compound & case & functional & longest Al–O bond in the adsorbed species [Å] & longest C–O bond in the adsorbed species [Å] \\
\hline
Al(CH$_3$CH(CH$_2$)CH$_3$)2(acac)* on Al–Sc-terminated Al$_3$Sc(111) & acac: acetylacetonate & rev-vdW-DF2 & 1.88 & 1.45 \\